* tetragonal Ca4AsBiO (I4mm): MS2 calculated minimum direct band gap 1.447 eV
* CuNi2Co (P4/mmm): LDA total magnetic moment per atom 0.7 μ_B/atom
* orthorhombic Mn2InB2 (Cmmm): PBEsol+DMFT largest persistent d-electron local moment in the paramagnet 0.619 μB, maximum instantaneous local moment of a d shell 1.975 μB, quasiparticle mass enhancement 1/Z 1.716
* Cs2BaCd2Se4 (C2/m), +3.6% uniaxial strain along [100]: BEEF-vdW V/N 38 Å³/atom
* monoclinic Au2HgSiS3Se (Cm): HSE06 crystallographic density D_x 6.590 g/cm^3, mean NN distance 2.257 Å, cell length a 8.969 Å, cell length b 7.599 Å, c 7.244 Å, conventional unit cell angle β 125.5 degrees
* tetragonal Cs3RbN6Br2 (P4): PBEsol E_form -0.8 eV atom⁻¹
* Rb3Li2I5 (Immm): r²SCAN E_form -1.7 eV atom⁻¹
* orthorhombic VZr2CN2 (Imm2): PET-OMAD-S (machine-learned potential) minimum optical phonon frequency ω_min at the Γ point (imaginary modes negative) 176.5 cm⁻¹
* monoclinic CdZn3S2Se2 (Pm): HISS (remark: without LO-TO splitting) highest Γ-point phonon frequency 327 cm⁻¹
* monoclinic Sn2Sb2Te3Se2 (Cm): B3LYP V/N 36 Å³/atom
* monoclinic Cd3HgSSe2Te (Cm): PET-OMat-S (machine-learned potential) isotropic shear modulus μ (Hill approximation) 14.24 GPa, aggregate Young's modulus Y (VRH) 38.47 GPa, highest Γ-point phonon frequency of the simulation cell 243.5 cm⁻¹, ΔE_mix vs. I-42m Cd4SSe2Te and I-42m Hg4SSe2Te 3.035 meV per atom, Poisson's ratio ν_H in the Hill approximation 0.351, speed of sound (longitudinal, polycrystalline) 3.266 km/s
* TaTi2Ru3 (P4/mmm): PBEsol electronic density of states near the Fermi level (within about 0.2 eV) 0.596 states/eV per atom, isotropic shear modulus μ (Hill approximation) 102.9 GPa, aggregate Young's modulus Y (VRH) 270.8 GPa, C11 391.0 GPa, C12 151.0 GPa, C13 178.6 GPa
* hexagonal Ti3Pt2CoAl3 (P-62m): LDA E_form -0.8 eV atom⁻¹
* Y3AuZn2 (P-3m1): PBEsol C33 129.8 GPa, C44 32.05 GPa, direction-averaged Drude plasma frequency 3.350 eV, ab-plane unscreened plasma frequency 3.644 eV, c-axis unscreened plasma energy 2.665 eV, (ρλ)_avg over directions 17.45 10⁻¹⁶ Ω m²
* PdPbCl6 (R-3m): PBEsol (remark: doubtful) m_h* (harmonic average over directions) 3.802 m_0
* tetragonal MgY2Li (P4mm): PET-OMat-S (machine-learned potential) V/N 27 Å³/atom
* tetragonal BeAg2SnTe4 (I-4): HISS+SOC V/N 30 Å³/atom
* orthorhombic Cd2Zn2S3Se (Cmm2): BEEF-vdW V/N 24 Å³/atom
* tetragonal Zr2N2O (I4/mmm): r²SCAN E_form -2.4 eV atom⁻¹
* orthorhombic BiSbIn2O6 (Pmn2_1): PBEsol one-third of the trace of the high-frequency dielectric tensor 6.363, directionally averaged long-wavelength refractive index 2.523
* alpha-nitrogen (N), at 2 GPa: HSE06+D3 (remark: doubtful: the result may have an error that comes from the set-up or the analysis) minimum optical phonon frequency ω_min at the Γ point (imaginary modes negative) -26.30 cm⁻¹
* NaLiTa2S4 (P-3m1), -0.5% biaxial strain in the (0001) plane: HSE06 lattice strain Δd/d_0 of the (0001) planes 0.267 %
* TaPd2Cu (I4/mmm): r²SCAN room-temperature resistivity 34 uOhm cm
* NiAs-type magnesium selenide, +2% equibiaxial strain in (0001): r²SCAN cell length a 3.918 Å, c 6.359 Å, crystallographic density D_x 4.058 g/cm^3, mean NN distance 2.765 Å, shortest Mg–neighbor distance in the first coordination shell 2.765 Å, longest Mg–neighbour distance in the first coordination sphere 2.765 Å [experiment: unstrained MgSe (cubic): density = 4.2 g/cm³]